Computed values

Q: What does LAK on r2SCAN geometries give for a Zn atom (bonded to 5 O; 3.88 Å from the defect) at an O vacancy holding one H (charge -1; as H on metal; the missing O was bonded to 3 Ga; nearest metals Ga at 1.6 Å, Ga at 2.1 Å, Ga at 2.2 Å, Zn at 3.2 Å and Ga at 3.6 Å) in amorphous Ga-Zn oxide (Ga:Zn = 5:1) (remark: such values missed their lab check; a learned potential made the glass; metals trap two of the electrons)?
A: The ⁶⁷Zn quadrupole coupling constant (C_Q) is -18.4 MHz.

Q: What does LAK on r2SCAN geometries give for a Zn atom (bonded to 4 O; 3.76 Å from the defect) at an O vacancy (charge 0; the missing O was bonded to 2 Ga and 1 Zn; nearest metals Ga at 1.7 Å, Ga at 1.7 Å, Zn at 2.8 Å, Ga at 3.2 Å and Ga at 3.3 Å) in amorphous phase of In-Ga-Zn-O with 1:3:2 cation stoichiometry (remark: such values missed their lab check; a learned potential made the glass)?
A: The ⁶⁷Zn quadrupole coupling constant (C_Q) is -21.2 MHz.

Q: What does HSE06 on r2SCAN geometries give for a Zn atom (bonded to 4 O; 3.35 Å from the defect) at an O vacancy holding two H (charge 0; as two H on metals; the missing O was bonded to 2 Ga and 1 Zn; nearest metals Ga at 1.8 Å, Zn at 2.0 Å, Ga at 2.8 Å, Zn at 3.2 Å and Zn at 3.3 Å) in amorphous Ga-Zn oxide (Ga:Zn = 1:5) (remark: such values missed their lab check; a learned potential made the glass; includes a lasting rearrangement of the glass)?
A: The ⁶⁷Zn quadrupole coupling constant (C_Q) is -19.8 MHz.

Task: estimate the LAK on r2SCAN geometries result for a Zn atom (bonded to 4 O; 3.46 Å from the defect) at interstitial H (charge -1; as a hydroxyl; nearest metals Zn at 2.2 Å, Zn at 2.5 Å, Zn at 2.6 Å, In at 2.8 Å and In at 2.9 Å) in amorphous oxide of In and Zn in the atomic ratio 1:2 (remark: such values missed their lab check; a learned potential made the glass; it may ionize in a larger cell; metals trap two of the electrons, and in HSE06 such forms are almost never as stable as charge +1).
Answer: ⁶⁷Zn quadrupole coupling constant (C_Q) -27.4 MHz

Task: estimate the HSE06 on r2SCAN geometries result for a Zn atom (bonded to 4 O; 3.39 Å from the defect) at an O vacancy with one H 2.7 Å away (charge -1; as H on metal; the missing O was bonded to 1 In, 1 Ga and 1 Zn; the metals nearest to the vacant site are Zn at 1.8 Å, In at 1.8 Å, In at 2.8 Å, In at 2.9 Å and Ga at 3.1 Å) in amorphous phase of In-Ga-Zn-O with 4:2:3 cation stoichiometry (remark: such values missed their lab check; a learned potential made the glass; metals trap two of the electrons, and in HSE06 such forms are almost never as stable as charge +1).
Answer: ⁶⁷Zn quadrupole coupling constant (C_Q) 18.4 MHz

Q: What does r²SCAN give for a Zn atom (with a share of the trapped electrons; neighbours O at 1.94, 1.99 and 2.11 Å; nearest metal Ga at 2.40 Å; 1.74 Å from the defect) at an O vacancy with one H 3.8 Å away (charge -1; as H on metal; the missing O was bonded to 2 Ga and 1 Zn; the metals nearest to the vacant site are Zn at 1.7 Å, Ga at 1.8 Å, Zn at 2.1 Å, Zn at 2.4 Å and Zn at 2.8 Å) in amorphous oxide of Ga and Zn in the atomic ratio 1:2 (remark: such values missed their lab check; a learned potential made the glass; metals trap two of the electrons, and in HSE06 such forms are almost never as stable as charge +1)?
A: The ⁶⁷Zn quadrupole coupling constant (C_Q) is 18.3 MHz and the EFG asymmetry parameter η is 0.81.

Task: estimate the r²SCAN result for a Zn atom (bonded to 4 O; 3.41 Å from the defect) at an O vacancy (charge +2; the missing O was bonded to 1 In and 2 Zn; nearest metals In at 2.2 Å, Zn at 2.7 Å, Zn at 2.8 Å, Zn at 2.8 Å and Zn at 3.0 Å) in amorphous phase of In-Ga-Zn-O with 5:1:6 cation stoichiometry (remark: such values missed their lab check; a learned potential made the glass; includes a lasting rearrangement of the glass).
Answer: ⁶⁷Zn quadrupole coupling constant (C_Q) 22.2 MHz and EFG asymmetry parameter η 0.37

Task: estimate the r²SCAN result for a Zn atom (bonded to 5 O; 3.97 Å from the defect) at an O vacancy holding one H (charge +1; as H on metal; the missing O was bonded to 3 Ga and 1 Zn; nearest metals Ga at 1.8 Å, Ga at 2.0 Å, Ga at 2.4 Å, Zn at 2.6 Å and Ga at 3.6 Å) in amorphous phase of In-Ga-Zn-O with 1:4:1 cation stoichiometry (remark: such values missed their lab check; a learned potential made the glass).
Answer: ⁶⁷Zn quadrupole coupling constant (C_Q) 17.0 MHz and EFG asymmetry parameter η 0.88